r²SCAN+rVV10 gives w-AlN with 2.08% of the anion sites occupied by C and 2.08% by O (stress-free, Al48CN46O cell, uniform polarization reversal through the layered hexagonal structure) a mean anion–cation relative displacement of 1.135 Å and an effective anion charge averaged over the switching path of -2.97 e.

optB88-vdW//rev-vdW-DF2 predicts that SiH<sub>2</sub>I on Si-terminated tetragonal MoSi<sub>2</sub>(112) in the presence of preadsorbed fluorine (14.5 × 10¹⁴ atoms/cm²) (1.24 nm² cell) (remark: the same calculation in rev-vdW-DF2 missed its lab check on clean surfaces; the surface itself rearranges; the layer rearranges into a higher form than its reference, and a lower one may exist; the layer has a lower arrangement that the search missed; may include a further rebuilding of the surface) has a formation energy w.r.t. SiH<sub>4</sub>(g) + HI(g) + H<sub>2</sub>(g) of -0.83 eV and a ΔΔE_ads vs. clean surface (positive = weaker binding) of 0.94 eV.

HSE06 on r²SCAN geometries predicts that a Ga atom (with a share of the trapped electrons; neighbours O at 1.84, 1.87 and 1.90 Å; nearest metal In at 2.63 Å; 1.93 Å from the defect) at an O vacancy (charge 0; the missing O was bonded to 1 In, 1 Ga and 2 Zn; nearest metals In at 1.6 Å, Ga at 1.9 Å, Zn at 2.1 Å, Zn at 2.1 Å and Zn at 3.5 Å) in amorphous indium gallium zinc oxide with an atomic ratio of In:Ga:Zn = 1:3:6 (remark: such values missed their lab check; a learned potential made the glass) has a C_Q(⁷¹Ga) of 15.2 MHz and an electric field gradient asymmetry parameter of 0.65.

r²SCAN ΔSCF on r²SCAN+rVV10 geometries gives a C atom (bonded to 3 H and N; one of 4 alike) of intact adsorbed Mo(NtBu)2(NMe2)2 on a-Al<sub>2</sub>O<sub>3</sub> functionalized with OH at 7.2 groups/nm² (coverage 0.45 per nm²) (remark: not checked against measurements; one small patch, and a learned potential made the glass; the surface is metastable, as it has a lower form; at best metastable, as a reacted form is lower; a bond of the surface opens) a shift in C 1s binding energy relative to C bonded to 3 H and N in the gas-phase Mo(NtBu)2(NMe2)2 molecule of -0.09 eV, an initial-state part of the C 1s shift (relative to C bonded to 3 H and N in gaseous Mo(NtBu)2(NMe2)2) of 0.71 eV and a final-state (screening) part of the C 1s shift (relative to C bonded to 3 H and N in gaseous Mo(NtBu)2(NMe2)2) of -0.80 eV.

RPBE gives the clean RuAl(110) surface with an adsorbed Ag_4 cluster (unreacted with the surface) (remark: the same calculation in r2SCAN+rVV10 missed its lab check) an energy of the heaped or upright form relative to the flat-lying form of 0.63 eV.

DFT (r2SCAN) predicts that Ta on Al's site in zinc-blende AlAs (F-43m) (charge +2) has a Ta off-site displacement Δr of 0.01 Å.

r²SCAN on r²SCAN+rVV10 geometries gives reacted Mo(CO)6 (split into C5MoO5 (on Pt) and CO (on Pt)) on adsorbate-free Pt(111) (coverage 0.94 per nm²) (remark: other products may be lower) a work function after adsorption of 5.85 eV.

LAK on r²SCAN geometries gives an O atom (bonded to 1 Ga and 2 Zn at 1.79 to 2.06 Å) in amorphous Ga-Zn oxide (Ga:Zn = 1:1) (defect-free, quenched sample 5) (remark: such values missed their lab check; a learned potential made the glass) a ¹⁷O NMR quadrupolar coupling parameter C_Q of -4.31 MHz.

r²SCAN+rVV10 predicts that the band of the antisymmetric deformation of CH3 bonded to Al (2 modes per cell) at the reacting site after the step AlHMe2 → AlMe2* + H* on adsorbate-free Mo(110) (1.1 nm² cell) (remark: such values missed their lab check in r2SCAN+rVV10; the product may have lower forms) has a min. harmonic freq. in the band of 1426 cm⁻¹ and a position of the band's highest-lying mode in the harmonic approximation of 1433 cm⁻¹.

RPBE//rev-vdW-DF2 predicts that RhCp(CO)2 adsorbed on Rh(211) precovered with 1.7 (Cp) per nm² (1.78 nm² cell) (remark: the same calculation in rev-vdW-DF2 missed its lab check on clean surfaces; the layer rearranges into a higher form than its reference, and a lower one may exist; an adsorbate's ring lies on the surface, and has nearly left its metal; the search may have missed a lower arrangement of the layer) has an E<sub>ads</sub> (negative if bound) of -1.28 eV.

HSE06 ΔSCF on r²SCAN geometries predicts that an O atom (neighbours In at 2.08 Å (which has 5 O), In at 2.18 Å (6 O), In at 2.18 Å (6 O), In at 2.25 Å (6 O)) in a-In-Ga-O (cation ratio In:Ga = 2:1) (defect-free, quenched sample 4) (remark: not checked against measurements; a learned potential made the glass) has an O 1s binding energy relative to the average for oxygen in the defect-free film of 0.43 eV.

TASK on r²SCAN+rVV10 geometries gives a RuAl(001)/PbTiO<sub>3</sub>(001)/RuAl(001) capacitor (P4mm film, Ru-terminated electrodes) under short-circuit boundary conditions (16 cation planes thick, ending in TiO2 below and PbO above, CsCl-type RuAl strained to fit the film, abrupt single-domain model, at the bottom electrode) (remark: the same calculation in r2SCAN+rVV10 missed its lab check; the electrode is strained by up to 8.0%; carriers spilled into the film in r2SCAN+rVV10, so barriers and fields reflect a pinned band edge, not the interface; includes any change in the interface's bonding) a switching-induced shift of the electron injection barrier (P away from minus toward the electrode) of 1.20 eV.

r²SCAN+rVV10 gives a surface W atom (bonded to 10 W, and to P of the adsorbate; level with the adsorbate-free surface's top heavy atom) beside reacted BuPO3H2 (split into C4H10O2P (on W) and OH (on W)) on adsorbate-free W(110) (coverage 0.67 per nm²) (remark: other products may be lower) a shortest W–W bond of 2.71 Å, a longest W–W bond length of 3.23 Å and a surface–adsorbate W–P bond length of 2.39 Å.

rev-vdW-DF2 gives the elementary step NH<sub>3</sub>(ads) + O(ads) → NH<sub>2</sub>(ads) + OH(ads) on D023-ZrAl<sub>3</sub>(110) (Al termination) (remark: the barrier may be too low, as DFT didn't follow the whole path) a d(N–H) at the transition state for the bond being cleaved of 1.51 Å, a TS H···O distance (bond formation) of 1.14 Å, a transition-state imaginary-mode wavenumber with immobile slab atoms, sign dropped of 552 cm⁻¹, a transition-state net Bader charge of the adsorbate of -1.75 e and a change in forward activation energy on including zero-point energy of -0.13 eV.

DFT (r2SCAN) predicts that interstitial Sn (Sn<sub>i</sub>) diffusion in B<sub>2</sub>Zr (P6/mmm, #191) (remark: not checked against measurements; a lower path may be missing) has a migration energy in the (001) plane of 3.66 eV, an upper-bound activation energy for migration in three dimensions of 6.55 eV and a migration barrier for purely interstitial diffusion, without occupying a host lattice site of 2.22 eV.

r²SCAN on r²SCAN+rVV10 geometries gives one N2 molecule in La<sub>2</sub>Si<sub>2</sub>O<sub>7</sub> with an amorphous structure (at one cell's lowest site, centred 1.54 Å from the nearest atom of the undisturbed glass, closest contact N to La 2.73 Å) (remark: not checked against measurements; a learned potential made the glass; bonds of the glass change) a solution energy (relative to the free gas, negative if bound) of 0.68 eV.

rev-vdW-DF2//r²SCAN+rVV10 gives the ligand transfer F* + SiCl2(CH3)2 → Cl* + SiFCl(CH3)2, which hands Cl to a top In atom (originally bonded to 6 F) on InF<sub>3</sub> (01-12) (1.17 nm² cell) (remark: not checked against measurements) an energy of the most strongly bound state found relative to the separated reactants of -1.25 eV and a ΔE<sub>reaction</sub>, most strongly bound state found to noninteracting products of 0.48 eV.

r²SCAN+rVV10 predicts that layered perovskite Sr<sub>5</sub>Ti<sub>4</sub>O<sub>13</sub> (Ruddlesden-Popper type) with Ba occupying 1 of the Sr sites in every 2 formula units (stress-free, space group Amm2) (remark: not checked against measurements; its symmetry isn't settled) has an average bond length at the Sr sites of 2.714 Å, a minimum bond length around Sr of 2.465 Å, an effective coordination number of Sr of 10.5, a maximum deviation of strontium from its ideal crystallographic position of 0.04 Å, an average bond length at the Ba sites of 2.790 Å and a minimum bond length around Ba of 2.762 Å.

DFT (r2SCAN) predicts that a Ga atom (with a share of the trapped electrons; neighbours O at 1.88, 1.90 and 1.92 Å; nearest metal In at 2.58 Å; 1.55 Å from the defect) at an O vacancy with one H 4.2 Å away (charge -1; as H on metal; the missing O was bonded to 1 In and 3 Zn; the metals nearest to the vacant site are Ga at 1.5 Å, In at 1.8 Å, Zn at 2.5 Å, Zn at 2.6 Å and Zn at 3.3 Å) in amorphous indium gallium zinc oxide with an atomic ratio of In:Ga:Zn = 1:1:4 (remark: not checked against measurements; a learned potential made the glass; metals trap two of the electrons, and in HSE06 such forms are almost never as stable as charge +1; without the cell's charged background, about 0.2 eV higher per unit of positive charge; with the core hole its sign may differ) has a Ga 1s BE shift (initial state only) vs. mean Ga BE of the defect-free film of 0.20 eV and a change in the atom's initial-state Ga 1s binding energy on introducing the defect of 0.22 eV.

B3LYP-D4/C-PCM predicts that the second transition state in the aqueous cleavage of the Sn-O bond of Sn(CH3)(OH)2-OSn(OH)2CH3 (a cluster model of a tin-oxo resist) by HF2⁻ with NH4⁺ (3 further explicit waters, etchant at 1 mol/L, its parts already together, a path on which the metal first binds the new group; at this point: Sn-F forms) has a magnitude of the imaginary frequency ν‡ of 48 cm⁻¹.

hybrid DFT (HSE06) predicts that an O atom (bonded to 2 Si at 1.61 to 1.65 Å with an angle of 148°; 2.2 Å from the defect's centre; 1.1 Å into the amorphous SiO2 from the Si/SiO2 interface at the channel's upper face) at an O vacancy (charge 0; 0.1 Å into the amorphous SiO2 from the Si/SiO2 interface at the channel's upper face) in a stack of Hf<sub>0.5</sub>Zr<sub>0.5</sub>O<sub>2</sub>/SiO<sub>2</sub>/Si(001) (remark: one small model of the interface) has a q<sub>IAO</sub>(O) in the ground state of -0.90 e.

r²SCAN+rVV10//rev-vdW-DF2 predicts that the RhCl2 adsorbate on the RhAl(110) slab with mixed Al–Rh termination and a pre-existing adlayer of 7.9 CH units per nm² (surface cell area 1.01 nm²) (remark: the same calculation in rev-vdW-DF2 missed its lab check on clean surfaces; the surface itself rearranges; the search may have missed a lower arrangement of the layer) has an energy of formation from Rh(s), HCl(g) and H<sub>2</sub>(g) of -3.16 eV and a ΔΔE_ads vs. clean surface (positive = weaker binding) of -1.31 eV.

DFT (r2SCAN) predicts that an In atom (bonded to 6 O; to 5 O without the defect; 3.65 Å from the defect) at an O vacancy holding one H (charge +1; as H on metal; the missing O was bonded to 1 In and 2 Ga; nearest metals Ga at 1.7 Å, In at 2.2 Å, Ga at 2.4 Å, In at 3.2 Å and Ga at 3.6 Å) in a-In-Ga-O (cation ratio In:Ga = 1:2) (remark: not checked against measurements; a learned potential made the glass; without the cell's charged background, about 0.2 eV higher per unit of positive charge; with the core hole its sign may differ) has an In 1s BE shift (initial state only) vs. mean In BE of the defect-free film of -0.12 eV and a change in the atom's initial-state In 1s binding energy on introducing the defect of -0.06 eV.

r²SCAN on r²SCAN+rVV10 geometries gives a surface Mg atom (bonded to 5 O, and to O of the adsorbate; 0.1 Å above the adsorbate-free surface's top heavy atom) beside intact adsorbed AlMe2(OiPr) on bare MgO(100) (coverage 0.71 per nm²) a Bader charge on Mg in the ground state of 1.68 e and a QTAIM charge of Mg in the presence of the core hole, including the hole's charge of 2.29 e.

transition-state theory on r²SCAN+rVV10 predicts that a single Al adatom on Al(111) with Ir in a quarter of its top layer (remark: not checked against measurements; a lower route may have been missed; a lower site may have been missed; the adatom is metastable, as it's lower once it enters or rearranges the surface; the added element's arrangement is assumed; only a scale, as the barrier is under 3 kT) has a single-path rate of place exchange between adatom and surface atom at 250 °C of 2.5e+11 s⁻¹ and a single-path rate of place exchange between adatom and surface atom at 400 °C of 4.1e+11 s⁻¹.

ωB97X-D3(BJ) predicts that the reactant complex of the gas-phase reaction Hf(CH3O)(MeCp)2(CH3) + HOSiH2OSiH2OH → Hf(OSiH2OSiH2OH)(MeCp)2(CH3) + CH3OH (singlet; path: proton relay through the neighboring OH; second reactant: a molecular model of a pair of neighbouring silanols; surface modeled: silica) has an interatomic distance R(Hf-O) for the bond cleaved during the reaction of 2.02 Å, a Mayer bond order of the reaction's scissile Hf–O bond of 0.70, a H-O distance (shorter bond that the reaction breaks) of 0.97 Å, a H-O Mayer bond order (shorter bond that the reaction breaks) of 0.85, a H-O distance (longer bond that the reaction breaks) of 0.98 Å and a H-O Mayer bond order (longer bond that the reaction breaks) of 0.86.

DFT (r2SCAN) predicts that an O atom (bonded to 2 In and 1 Ga; 3.27 Å from the defect) at an O vacancy (charge 0; the missing O was bonded to 3 In and 1 Ga; nearest metals In at 1.7 Å, In at 2.0 Å, Ga at 2.4 Å, In at 2.7 Å and In at 3.6 Å) in a-In-Ga-O (cation ratio In:Ga = 3:1) (remark: not checked against measurements; a learned potential made the glass; with the core hole its sign may differ) has an O 1s BE shift (initial state only) vs. mean O BE of the defect-free film of -0.31 eV and a change in the atom's initial-state O 1s binding energy on introducing the defect of -0.07 eV.

HSE06 on r²SCAN geometries gives an In atom (bonded to 5 O; 3.74 Å from the defect) at an O vacancy with one H 4.3 Å away (charge +1; as H on metal; the missing O was bonded to 3 Ga and 1 Zn; the metals nearest to the vacant site are Ga at 2.1 Å, Zn at 2.2 Å, Ga at 2.4 Å, Ga at 2.5 Å and Ga at 3.1 Å) in InGaZnO<sub>4</sub> in a low-density amorphous state at 5.53 g/cm³ (remark: such values missed their lab check, which had only other elements; a learned potential made the glass; the structure isn't a minimum in HSE06) a ¹¹⁵In C_Q of 255 MHz.

optB88-vdW//rev-vdW-DF2 gives the CCHCHCHCO* fragmentation step giving CHCHCHC* + CO* on an Ir(100) slab (remark: the same calculation in rev-vdW-DF2 missed its lab check) an energy barrier for the surface reaction from the adsorbed initial state of 0.27 eV.

detailed balance with unit sticking on RPBE//rev-vdW-DF2 predicts that cyclo[C(CH<sub>2</sub>)CHCHCHCH] on the Si-terminated ZrSi<sub>2</sub> (021) facet (axis convention c < a < b) (remark: the same calculation in rev-vdW-DF2 missed its lab check on binding energies) has a lg(k<sub>des</sub>/s⁻¹) at T = 200 °C of 6.9, a lg(k<sub>des</sub>/s⁻¹) at T = 300 °C of 8.8 and a lg(k<sub>des</sub>/s⁻¹) at T = 400 °C of 10.1.

DFT (r2SCAN) predicts that Mo on the Ga site in 3C-GaP (net spin 1 μB at charge 0 and 0 μB at charge -1) (remark: this method missed its lab check) has an E(0/−) - E<sub>VBM</sub> of 1.14 eV and an E<sub>CBM</sub> - E(0/−) of 0.70 eV.

DFT (PBEsol) gives TiO<sub>2</sub>:Sc,Cl (rutile, 1 Sc_Ti + 1 Cl_O in 16 f.u.) (lowest arrangement found, stress-free, space group Cm, the ideal rutile cell's axes a ≤ b) (remark: not checked against measurements; the rutile cell can't hold a distortion that may lower it; undoped rutile TiO2 comes out much too soft; includes local shifts around the defects) a mean Ti polar displacement along the a axis of 0.074 Å, an average polar displacement of Ti along b of 0.074 Å and an average Ti polar off-centering along c of 0.010 Å.